Calculated properties

According to RPBE, cubic Ta (space group Im-3m, #229) (biaxial tension, ε_xx = ε_yy, σ_zz = 0, z ⊥ (111)) (remark: past the first instability in r2SCAN) has a mean in-plane true stress (at 8% biaxial strain) of 16.0 GPa, a mean in-plane true stress (at 10% biaxial strain) of 19.7 GPa, a mean in-plane true stress (at 12% biaxial strain) of 23.1 GPa, a mean in-plane true stress (at 14% biaxial strain) of 26.1 GPa, a mean in-plane true stress (at 16% biaxial strain) of 28.4 GPa and a mean in-plane true stress (at 18% biaxial strain) of 30.1 GPa.
At the RPBE level, hexagonal Ru (space group P6_3/mmc, #194) (biaxial tension, ε_xx = ε_yy, σ_zz = 0, z ⊥ (0001)) shows a mean in-plane true stress (at 0.8% biaxial strain) of 4.71 GPa, a mean in-plane true stress (at 2% biaxial strain) of 11.0 GPa, a mean in-plane true stress (at 4% biaxial strain) of 19.4 GPa, a mean in-plane true stress (at 6% biaxial strain) of 25.4 GPa, a mean in-plane true stress (at 8% biaxial strain) of 29.4 GPa and a mean in-plane true stress (at 10% biaxial strain) of 31.7 GPa.
At the DFT (r2SCAN) level, cubic C (space group Fd-3m, #227) (biaxial tension, ε_xx = ε_yy, σ_zz = 0, z ⊥ (110)) shows a mean in-plane true stress (at 0.8% biaxial strain) of 9.81 GPa, a mean in-plane true stress (at 2% biaxial strain) of 23.4 GPa, a mean in-plane true stress (at 4% biaxial strain) of 42.8 GPa, a mean in-plane true stress (at 6% biaxial strain) of 58.7 GPa, a mean in-plane true stress (at 8% biaxial strain) of 71.2 GPa and a mean in-plane true stress (at 10% biaxial strain) of 80.8 GPa.
According to RPBE, InP (space group F-43m) (in biaxial tension in (110), equal strains in the plane, free along its normal) has a mean in-plane true stress (at 0.8% biaxial strain) of 0.88 GPa, a mean in-plane true stress (at 2% biaxial strain) of 2.14 GPa, a mean in-plane true stress (at 4% biaxial strain) of 4.04 GPa, a mean in-plane true stress (at 6% biaxial strain) of 5.63 GPa, a mean in-plane true stress (at 8% biaxial strain) of 6.90 GPa and a mean in-plane true stress (at 10% biaxial strain) of 7.85 GPa.